Computed values

| Crystal | Symmetry | System | Functional | Remark | Result |
|---|---|---|---|---|---|
| (100) barium chromate surface | I4_1/amd, no. 141 | slab thickness = 3.9 Å | DFT (PBEsol) | - | surface formation energy 0.23 J/m² |
| Hf3Ta3ZrV2 | R3, no. 146 | - | PET-OMat-S (machine-learned potential) | - | ΔEf 0.12 eV/atom |
| Sn2Te3 | R-3m, no. 166 | phosphorus dopant on a tellurium site (P_Te) (3-fold site), 1 out of 21 | rVV10 | - | substitutional energy 0.86 eV |
| CaAuZn3 | Cmcm, no. 63 | - | HSE06 hybrid DFT | - | computed bandgap energy 0.00 eV |
| NiPd2Zn3 | P4/mmm, no. 123 | - | SevenNet-0 (machine-learned potential) | doubtful: it relaxed to a cell whose proportions differ from the given one's by over 8% | C44 48.78 GPa; Poisson's ratio (Voigt–Reuss–Hill average) 0.422 |
| (100) Y2Sb surface | P4/nmm, no. 129 | slab thickness = 8.8 Å | r2SCAN+SOC | - | WF 3.27 eV |
| Cr3Pd2 | - | (110) slab, ca. 8 Å thick, outermost chromium exchanged for tantalum | vdW-DF-C09 | - | density of states N(E) averaged over approximately EF ± 0.2 eV 1.121 states/eV per atom; spin polarization ratio near the Fermi energy -4.33 %; largest on-site spin moment 0.464 μ_B |
| SrCu2B2O6 | I4/mcm, no. 140 | scandium dopant on a strontium site (Sc_Sr), 1 out of 4 | r2SCAN meta-GGA | not the ground state | computed widest DOS gap near the Fermi level EF 1.118 eV; computed ε(lowest unoccupied) − ε(highest occupied) 0.000 eV |